Calculated properties

Crystal  Space group  Case  Functional  Remark  Result
Ag3O2  R-3m  -  GGA-PBEsol  -  incompressibility 45 GPa
CS<sub>14</sub>  R-3m  at 0.5 gigapascals  r2SCAN+D3(BJ)  -  calculated electronic band gap 2.55 eV
La4Pb2O  I4/mmm  -3.6% uniaxial strain along [100]  MGGAC  -  density of electronic states g(E) within roughly 0.2 eV on either side of the Fermi level 1.063 states/eV per atom
TaWS<sub>2</sub>Te<sub>2</sub>  P3m1  (0001) in-plane biaxial strain of -2.4%  r2SCAN+D3(BJ)  doubtful: the average over energy may be far from the value at the Fermi level itself, and can even change the other way  density of electronic states g(E) within roughly 0.4 eV on either side of the Fermi level 0.503 states/eV per atom
UCr<sub>2</sub>  Fd-3m  -  PET-OMat-S (machine-learned potential)  -  lowest zone-center optical phonon frequency (negative if imaginary) 54.15 cm⁻¹
C<sub>2</sub>H<sub>7</sub>N<sub>3</sub>O<sub>2</sub>  P-1  at 4 gigapascals  rev-vdW-DF2  -  calculated minimum vertical band gap 3.567 eV
C17H15AsO4  P1  -  r2SCAN+D3(BJ)-ATM  -  m<sub>h</sub>* (harmonic average over directions) 2.873 m_0
Ba<sub>2</sub>Sc<sub>2</sub>O<sub>5</sub>  P4/mmm  -  r2SCAN meta-GGA  -  incompressibility 116 GPa
CdAsP  C2  at 0.5 gigapascals  HSE06 hybrid DFT  -  density of electronic states g(E) within roughly 0.2 eV on either side of the Fermi level 0.236 states/eV per atom
ordered Cd<sub>0.6</sub>Hg<sub>0.4</sub>Se<sub>0.4</sub>Te<sub>0.6</sub>  Cm  under biaxial strain of +1.6% in the (001) plane, other dimensions fixed  r2SCAN meta-GGA  -  mean nearest-neighbor separation 2.768 angstrom; smallest first-neighbour distance of cadmium 2.672 angstrom; maximum distance from Cd to its first-shell neighbors 2.852 angstrom
WTa2Co  R-3m  -  r2SCAN meta-GGA  -  formation energy per atom 0.37 eV/atom
Y4SiGeTe2  Cmmm  -  PET-OMAD-S (machine-learned potential)  -  atomic volume 26.2 Å3/atom